formula; symmetry; case; method; remark; energy of formation [eV per atom]
Co₅CuAl₆; #65; -; DFT-HSE06; doubtful: it includes the strain energy of another functional's geometry; -0.47
Pt5Pd; P4/mmm; -; GAM; doubtful: it includes the strain energy of another functional's geometry; 0.02
Cs₄PtO₄; #12; -; MACE-MPA-0 (machine-learned potential); -; -1.19
Na₆CdGe₂; #12; -; DFT-r2SCAN; -; -0.14
ordered In₀.₇₅Ga₀.₂₅Te; -; nanosheet; DFT-r2SCAN; -; -0.44
Ca₃PdGa₃Ge₂; #189; -; DFT-r2SCAN; -; -0.69
VRh8; I4/mmm; -; DFT-r2SCAN; -; -0.19
NbMoHf2O8; C222; -; LAK; doubtful: it includes the strain energy of another functional's geometry; -3.19
K₂CdP₂O₇; #15; -; DFT-HSE06; doubtful: it includes the strain energy of another functional's geometry; -2.27
Sc₂RhPd; #123; -; DFT-r2SCAN; -; -1.00
strontium metavanadate; #15; -; DFT-PBEsol; -; -2.66
Sr₂MgS₃; #164; -; PET-OMat-S (machine-learned potential); -; -1.85
CsHgBiF6; P312; -; DFT-PBEsol; -; -2.17
YbCuBi; #186; -; DFT-r2SCAN; doubtful; -0.55
AgAuGa₂Se₄; #82; -; optB88-vdW; -; -0.36
La₂AuGe; #225; -; PET-OMat-S (machine-learned potential); -; -0.77